| compound | system | theory | remark | result |
|---|---|---|---|---|
| amorphous oxide of In and Ga in the atomic ratio 1:1 | Ga atom (bonded to 5 O; 3.47 Å from the defect) at an O vacancy (charge 0; the missing O was bonded to 3 In and 1 Ga; nearest metals Ga at 1.5 Å, In at 2.0 Å, In at 2.4 Å, In at 2.5 Å and Ga at 3.5 Å) | DFT-r2SCAN | such values missed their lab check; a learned potential made the glass | ⁷¹Ga QCC (C_Q) -11.4 MHz; η (EFG) 0.63 |
| amorphous oxide of Ga and Zn in the atomic ratio 2:1 | O atom (bonded to 3 Ga; to 2 Ga and 1 Zn without the defect; 3.12 Å from the defect) at an O vacancy (charge +2; the missing O was bonded to 2 Ga and 1 Zn; nearest metals Ga at 2.3 Å, Ga at 2.5 Å, Ga at 2.6 Å, Zn at 3.1 Å and Ga at 3.4 Å) | DFT-r2SCAN | not checked against measurements; a learned potential made the glass; without the cell's charged background, about 0.2 eV higher per unit of positive charge; with the core hole its sign may differ | initial-state chemical shift of the O 1s binding energy from its mean in the defect-free film -0.18 eV; O 1s binding energy shift in the initial-state approximation, relative to the same atom without the defect 0.11 eV |
| amorphous phase of In-Ga-Zn-O with 4:1:1 cation stoichiometry | Ga atom (bonded to 4 O; 2.44 Å from the defect) at an O vacancy with one H 4.0 Å away (charge -1; as H on metal; the missing O was bonded to 4 In; the metals nearest to the vacant site are In at 1.7 Å, In at 1.9 Å, In at 2.0 Å, Zn at 3.7 Å and Ga at 3.8 Å) | DFT-r2SCAN | not checked against measurements; a learned potential made the glass; metals trap two of the electrons, and in HSE06 such forms are almost never as stable as charge +1; without the cell's charged background, about 0.2 eV higher per unit of positive charge; with the core hole its sign may differ | initial-state chemical shift of the Ga 1s binding energy from its mean in the defect-free film -0.06 eV; Ga 1s binding energy shift in the initial-state approximation, relative to the same atom without the defect 0.08 eV |
| polar orthorhombic (Pca21) ZrO2 with Ba on 3.12% of the cation sites and Ta on 6.25% of the cation sites | stress-free, one quasi-random Zr29Ta2BaO64 cell, uniform polarization reversal with oxygen crossing the cation planes, through Pbcm | DFT-r2SCAN | not checked against measurements | activation barrier for ferroelectric switching 127.9 meV per formula unit; end-point energy difference of the switching path (final minus initial) at fixed dopant arrangement -0.2 meV per formula unit; switched charge density along c divided by two (P_s) 67.8 μC cm⁻² |